Calculated properties

* Cu2O(100) representing native copper oxide (bridging OH density 5.6 nm⁻²) versus a-SiO2 (OH density 4.1 nm⁻²), initial uptake of bis(cyclopentadienyl)dimethylhafnium with no inhibitor, under 10 Pa of precursor: transition-state theory on HSE06-D3(BJ)//r2SCAN+rVV10 (no better than guessing on published processes) (remark: r2SCAN+rVV10 missed its lab check on sticking probabilities; first steps on ideal surfaces, not a film's selectivity; one patch of a glass that a learned potential made; the slab has a lower form; this approach missed its lab check on selectivity) log10 of the uptake rate on oxidised Cu over that on SiO2 at 150 °C -0.1, log10 of the uptake rate on oxidised Cu over that on SiO2 at 250 °C -0.8, log10 of the uptake rate on oxidised Cu over that on SiO2 at 350 °C -1.6
* 4H-SiC(0001), with one OH on each top Si atom, reaction O-H* + HfCl4 → O-HfCl3* + HCl (first ligand exchange), 0.98 nm² supercell: HSE06-D3(BJ)//r2SCAN+rVV10 (remark: not checked against measurements; on the hexagonally stacked one of this polytype's two terraces) reactant adsorption energy (negative if bound) -1.27 eV, energy of reaction between isolated reactants and isolated products -1.19 eV, product-complex energy relative to the separated reactants (products adsorbed, not yet desorbed) -1.58 eV, desorption energy of the gaseous product 0.39 eV
* indium monophosphide (F-43m, cubic), coherent twin interface on the (111) plane, twin related by rotation about the plane normal, not by reflection: HSE06 on r2SCAN geometries (remark: not checked against measurements) fault energy per unit area 8.0 mJ/m²
* elemental silicon, C-Sb pair (CSi–SbSi), charge 0, C3v symmetry, local vibrational mode: the only one, 2-fold degenerate: PBEsol at r2SCAN's lattice harmonic frequency calculated in the 64-atom host supercell with one k-point 659 cm^-1
* gas-phase dissociation In(iPr)3⁻ → In(iPr)2 + iPr⁻: ωB97M-V//ωB97X-D3(BJ) (remark: not checked against measurements) ΔE of dissociation at 0 K 3.04 eV
* amorphous In-Ga-Zn-O (In:Ga:Zn = 1:3:6), Zn atom (bonded to 3 O; to 4 O without the defect; 2.43 Å from the defect) at an O vacancy holding one H (charge +1; as H on metal; the missing O was bonded to 1 In and 2 Zn; nearest metals Zn at 1.9 Å, In at 2.1 Å, Zn at 2.4 Å, Zn at 3.0 Å and Zn at 3.0 Å): r²SCAN (remark: not checked against measurements; a learned potential made the glass; without the cell's charged background, about 0.2 eV higher per unit of positive charge; with the core hole its sign may differ) Zn 1s BE shift (initial state only) vs. mean Zn BE of the defect-free film 1.13 eV, defect-induced initial-state shift in the Zn 1s binding energy of the same atom 1.20 eV
* gaseous SiBr(OMe)3⁺, doublet, cation of: bromotrimethoxysilane: ωB97X-D3(BJ) charge on the Si atom from Hirshfeld population analysis (HPA) 0.59 e, charge on the Br atom from Hirshfeld population analysis (HPA) 0.24 e, lowest Hirshfeld group charge among the methoxy ligands 0.00 e, highest charge on one methoxido ligand from Hirshfeld population analysis 0.17 e, integrated spin density on the Si atom (Hirshfeld partitioning) 0.01, integrated spin density on the Br atom (Hirshfeld partitioning) 0.56
* hafnium zirconate (P2_1, monoclinic), substitutional La impurity at the Zr site (LaZr), ordered alloy: HSE (remark: a charge may not be stable; not checked against measurements) emission bandwidth at 300 K for electron capture by a center of charge 0 0.83 eV
* P21/c Hf0.5Zr0.5O2 with 6.25% of the cations replaced by Ti, epitaxial constraint: polar phase (111), biaxial strain 0%, orientation of lowest energy for this phase, 1 SQS, Hf15Zr15Ti2O64: GGA-PBEsol (remark: not checked against measurements; the monoclinic phase is strongly distorted) pseudocubic lattice parameter, shortest axis 5.052 angstrom, pseudocubic lattice parameter b_pc, with a_pc ≤ b_pc ≤ c_pc 5.156 angstrom, largest pseudocubic lattice parameter 5.382 angstrom
* anti-CdI2-type ditantalum carbide: r2SCAN + Boltzmann transport with electron-phonon scattering (remark: this method missed its lab check on Hall coefficients for a constant mean free path) ordinary R_H at 295 K (H ∥ a, low-field limit, negative if electron-like) -23.6 ×10⁻¹⁰ m³/C, R_H (ordinary, B → 0, B ∥ c, T = 295 K, negative if electron-like) -16.9 ×10⁻¹⁰ m³/C, ordinary R_H at 295 K (low-field limit, directional average, negative if electron-like) -21.3 ×10⁻¹⁰ m³/C, phonon-limited Hall mobility at 295 K from direction-averaged transport coefficients 160 cm²/Vs
* monoclinic hafnium(IV) oxide, Si-vacancy pair (SiHf–VHf), charge -3, spin 1/2, about C1 symmetry, nucleus: O with 3 Hf at 2.05 to 2.15 Å, 2.56 Å from the atom with the most spin: HSE isotropic hyperfine parameter a for ¹⁷O -15.1 MHz, axial component of the ¹⁷O hyperfine tensor, (A∥ − A_iso)/2 -11.8 MHz, C_Q(¹⁷O) -1.01 MHz, quadrupole asymmetry parameter 0.85, ∫(ρ↑ − ρ↓) dV over the atom's Voronoi cell 0.066 electrons, s-orbital spin population in the atom's PAW sphere 0.002 electrons
* Ge + Xe system (two neutral atoms in free space), lowest-lying state found, rV(r)/(Z_1Z_2) in atomic units: scalar-relativistic r2SCAN (remark: not checked against measurements) φ(r = 0.7 Å) 0.0235, φ(r = 0.8 Å) 0.0164, φ(r = 0.9 Å) 0.0114, φ(r = 1 Å) 0.00808, φ(r = 1.1 Å) 0.00588, φ(r = 1.2 Å) 0.00436
* O_i defect in amorphous In-Ga-Zn oxide, cation ratio In:Ga:Zn = 5:1:3, at a site where it rests at charge 0 as a peroxide ion, with O bonded to In at 2.15 Å, In at 2.15 Å, Ga at 2.33 Å, and O bonded to Ga at 1.91 Å, In at 2.51 Å, Fermi level at the conduction band minimum, against ½O2: HISS (remark: a learned potential made the glass; not checked against measurements, and a related check on crystals missed; a single hole may be bound too weakly; one site in one model) energy required to form the defect in charge state -1 -0.12 eV
* H-covered Si(001)-2×1, reaction BCl3(g) + H* → BCl2* + HCl(g) (exchange with a surface group; the two bonds swap partners) at a surface Ge atom next to Ge, 2.36 nm² supercell: transition-state theory on ωB97M-V//r2SCAN+rVV10 (remark: not checked against measurements) lg(k/s⁻¹), adsorbed state → TS, at 800 °C 4.9
* gaseous tris(N,N'-diisopropylformamidinato)indium (In(iPr-fmd)3), In atom (bonded to 6 N), molecule in isolation: RPBE ΔSCF on r2SCAN+rVV10 geometries (remark: its lab check passed, but lacked some of these elements; its calibration, in a metal, may not carry over) In 3d5/2 BE (vs. E_vac, one-point calibration to experiment) 449.07 eV
* gas-phase reaction MoO2Br2 + Si(OH)(OSiH3)3 → MoO2(OSi(OSiH3)3)Br + HBr, second reactant: a molecular model of a lone silanol; surface modeled: silica: r2SCAN-D4//ωB97X-D3(BJ) (remark: not checked against measurements) activation enthalpy at 298 K relative to the separated reactants on the singlet surface 22.7 kJ mol⁻¹
* O_i defect in amorphous In-Ga-Zn oxide, cation ratio In:Ga:Zn = 2:3:1, at a site where it rests at charge 0 as a peroxide ion, with O bonded to Ga at 2.11 Å, In at 2.20 Å, In at 2.54 Å, and O bonded to Ga at 2.16 Å, In at 2.17 Å, In at 2.48 Å: HSE06 (relaxed in HSE06) (remark: a learned potential made the glass; not checked against measurements, and a related check on crystals missed; one site in one model; includes a lasting rearrangement of the glass) ε(2−/0) − E_v 1.63 eV
* HCl adsorbed on bare Re(0001), coverage 0.95 per nm², intact: r2SCAN+rVV10 (remark: at best metastable, as a reacted form is lower in r2SCAN+rVV10) surface deformation energy 0.03 eV, adsorbate preparation energy 0.00 eV, E_int between the deformed adsorbate and surface -0.44 eV, nonlocal vdW term of the adsorption energy -0.19 eV, zero-point vibrational energy difference upon adsorption 0.03 eV, maximum adsorbate vibrational wavenumber (harmonic approximation) 2799 cm^-1
* the Σ9 (114)[1-10] symmetric tilt grain boundary in CsCl-type RuAl: r²SCAN (remark: not checked against measurements) grain-boundary energy, γ_GB 1.645 J/m2, excess volume normalized by grain boundary area 0.26 angstrom
* substitutional F at the O site in a-InGaZnO with In:Ga:Zn = 1:1:4: HISS (remark: a learned potential made the glass; not checked against measurements; the sites that gave a value needn't be typical) intersite standard deviation of the energy change on filling the oxygen vacancy (per ½F2 consumed, vacant site charge 0, filled site charge +1, ε_F at the CBM) 0.32 eV, intersite standard deviation of the energy change on filling the oxygen vacancy (per ½F2 consumed, vacant site charge +2, filled site charge +1, ε_F at the CBM) 0.26 eV
* O vacancy near the amorphous HfO2/amorphous SiO2 interface, layer: amorphous HfO2, distance from interface 1: 5.5 Å, bonded atoms: 3 Hf: HSE (remark: one site in one model; shallow levels aren't counted; a lower structure may be missing) stable charge state at the VBM of amorphous HfO2 2 e, thermodynamically stable charge state for E_F at the a-HfO2 CBM 0.00 e
* gas-phase oxygen transfer Rh(acac)(CO) + N2O → RhO(acac)(CO) + N2, acac: acetylacetonate: ωB97M-V//ωB97X-D3(BJ) (remark: this method missed its lab check on activation energies; spin-contaminated) activation enthalpy at 298 K relative to the separated reactants on the singlet surface 53.9 kJ mol⁻¹
* Ti5Si3 (P63/mcm), Si on Ti's site, the 6g Ti site: r2SCAN + dilute-defect thermodynamics (remark: not checked against measurements) effective energy of formation of the defect at low temperature, stoichiometric crystal 4.33 eV
* aqueous cleavage of the Si-Si bond of SiH2(OH)-SiH2CH3 (a cluster model of carbon-doped silicon) by HF2⁻, plus 3 explicit H2O, etchant conc. 1 M, proceeding associatively: ωB97M-V/SMD//B3LYP-D4 (remark: this method missed its lab check; the change with temperature is unreliable) Δ‡G at 80 °C (greatest increase from the reactants or any preceding local minimum) 100.3 kJ mol⁻¹, log₁₀(k_TST/s⁻¹) per bond (80 °C, [etchant] = 1 M) -2.0
* CuAu-type InGaAs2, substitutional O impurity at the As site (OAs), mostly random alloy modeled as a (001) monolayer superlattice of In and Ga, +1 charge state, Cs point symmetry: HSE06 at r2SCAN's lattice defect bond length d_O-Ga from a single-k-point calculation in the 64-site supercell 1.938 angstrom
* Si3≡C• dangling bond near the SiO2/4H-SiC polar-face interfaces, model 3, 0.7 Å into the 4H-SiC from interface 2, the C face, (000-1), of 4H-SiC against SiO2, total charge 0, reaction: C• + H2 → C-H + H: r2SCAN+rVV10 (remark: one path at one site in one model; the same calculation in HSE06 missed its lab check) forward activation energy 0.29 eV, back-reaction barrier, E_b,rev 0.18 eV, ΔE_rxn 0.12 eV
* α-cristobalite SiO2(101) with 4.9 single silanols per nm², reaction O-ZrCl3* + NH3 → O-ZrCl2(NH2)* + HCl (co-reactant's ligand exchange; following O-H* + ZrCl4 → O-ZrCl3* + HCl; the grafted Zr is bonded to one O and one OH of the surface), 1.63 nm² cell: transition-state theory on RPBE//r2SCAN+rVV10 (remark: r2SCAN+rVV10 missed its lab check on barriers; the products lie above the transition state) lg(k/s⁻¹), adsorbed state → TS, at 400 °C 2.2
* surface step MoCl4* + B* → MoCl3* + BCl* on the (321) face of molybdenum: RPBE//rev-vdW-DF2 (remark: a lower path, on which other bonds change too, may exist; a reactant or product has no intact minimum) activation energy relative to the separately adsorbed reactants 0.86 eV
* NaBa2O (sodium barium oxide) (Cmme, orthorhombic), r2SCAN-optimized geometry with lattice parameters a < c < b: HSE06 + Boltzmann transport with a constant mean free path (remark: the same calculation in r2SCAN missed its lab check; without dispersion, so weakly bound layers or chains may lie too far apart) 295 K Hall concentration (unsigned, from the mean Hall coefficient) 4.04 ×10²² cm⁻³, carrier Hall mobility normalised to a mean free path of 1 nm at 295 K 0.395 cm²/Vs
* initially bare GaN(10-10), after adsorbing 9.1 HCl per nm², 0.99 nm² cell: r2SCAN+rVV10 (remark: a rebuilt layer, which a real surface needn't reach; from a provisional projection) ICOHP(H-N), mean for added H bonded to 1 N -8.62 eV, ICOBI_avg (H–N) for added H with 1 H–N bonds 0.80
* A15 Mo3Ge: RPBE (remark: not checked against measurements) squared free-carrier (Drude) plasma energy 30.1 eV²
* CH3COOH on the clean Rh(111) surface, adsorbed as the whole molecule, 1.01 per square nanometre: r2SCAN+rVV10 surface deformation energy 0.06 eV, adsorbate preparation energy 0.13 eV, E_int between the deformed adsorbate and surface -1.20 eV, nonlocal vdW term of the adsorption energy -0.30 eV